First-principles data

the trigonal Ti₃TaNb₂Ru₆(101̄0) surface in P3̄m1 (7.6 Å thick film) was studied in PBEsol, where its density of states within about 0.2 eV of the Fermi level equals 0.759 states/eV per atom. A (10-10) film of Ca2YGa6 (about 13 Å thick ({11-20} on the underlying hexagonal axes), with Sc for the outermost Ca) was studied in PBEsol, where its density of states within about 0.2 eV of the Fermi level equals 0.575 states/eV per atom. Within HSE06, the rhombohedral GeSi₃C(112̄0) surface in R3̄m (5.4 Å thick film) is found to have a density of states within about 0.2 eV of the Fermi level of 0.198 states/eV per atom. the tetragonal Zr₄NiZn₃(110) surface in P4/mmm (6.9 Å thick film) was studied in r2SCAN, where its density of states within about 0.2 eV of the Fermi level equals 0.996 states/eV per atom.